{"compound": "NiFe2Ti", "space_group": "P4/mmm, no. 123", "method": "DFT-r2SCAN", "ρ [g/cm³]": 7.43}